Simulation summary

At the MACE-MPA-0 (machine-learned potential) level, Ni6Ta7 (R-3m) shows a second-order elastic constant C44 of 67.83 GPa, a Hill-averaged Poisson ratio of 0.335, a polycrystalline longitudinal elastic wave velocity v_l of 4.784 km s⁻¹, a transverse sound velocity v_t of the polycrystalline aggregate of 2.385 km s⁻¹ and a Θ_D (elastic) of 325.8 K. According to MACE-MPA-0 (machine-learned potential), stolzite (O4PbW) has a second-order elastic constant C44 of 17.06 GPa, a Hill-averaged Poisson ratio of 0.381, a polycrystalline longitudinal elastic wave velocity v_l of 3.529 km s⁻¹, a transverse sound velocity v_t of the polycrystalline aggregate of 1.548 km s⁻¹ and a Θ_D (elastic) of 207.0 K. According to MACE-MPA-0+D3(BJ) (machine-learned potential), CaCdHP (R-3m) has a second-order elastic constant C44 of 41.02 GPa, a Hill-averaged Poisson ratio of 0.216, a polycrystalline longitudinal elastic wave velocity v_l of 4.945 km s⁻¹, a transverse sound velocity v_t of the polycrystalline aggregate of 2.976 km s⁻¹ and a Θ_D (elastic) of 371.4 K. At the MACE-MPA-0 (machine-learned potential) level, MnNi4Pd2Pt (P4/mmm) shows a second-order elastic constant C44 of 113.2 GPa, a Hill-averaged Poisson ratio of 0.311, a polycrystalline longitudinal elastic wave velocity v_l of 5.026 km s⁻¹, a transverse sound velocity v_t of the polycrystalline aggregate of 2.634 km s⁻¹ and a Θ_D (elastic) of 372.3 K.